Q: What does DFT-r2SCAN give for monoclinic Ga₄N₂PSb (Cm, No. 8)?
A: The calculated density is 5.051 g/cm3, the average nearest-neighbour interatomic distance is 2.063 Å, the a-axis lattice constant is 12.22 Å, the b-axis length is 3.439 Å, the c-axis lattice parameter is 7.320 Å and the β (conventional cell) is 100.7 deg.